Calculations on a neutral vacancy on the nitrogen sublattice in Ti3SiCN (P-3m1) (48 atoms/cell) with r²SCAN yield a density of states within about 0.4 eV of the Fermi energy of 0.358 states/eV per atom.

Calculations on a neutral Ag vacancy in BaAgGa6 (P4/mmm) (32-atom cell) with r2SCAN+D3(BJ) (remark: doubtful: the average over energy may be far from the value at the Fermi level itself, and can even change the other way) yield a density of states within about 0.4 eV of the Fermi energy of 0.285 states/eV per atom.

Calculations on a neutral Ir vacancy (4-fold site) in Cr2Ir3B5 (Imm2) (50-atom cell) with r²SCAN yield a density of states within about 0.4 eV of the Fermi energy of 0.499 states/eV per atom.

With vdW-DF-cx, we obtain for a silver substitutional on palladium in Pd2Sn3 (P6_3/mmc) (1-in-12 replacement) a density of states within about 0.4 eV of the Fermi energy of 0.367 states/eV per atom.